1. trigonal HfPt2S4Se2 in P-3m1: rev-vdW-DF2 harmonic mean of the directional hole effective masses 0.699 mₑ, G_Hill 29.62 GPa, isotropic Young's modulus in the Voigt–Reuss–Hill (VRH) scheme 72.95 GPa, second-order elastic constant C11 160.5 GPa, second-order elastic constant C12 43.58 GPa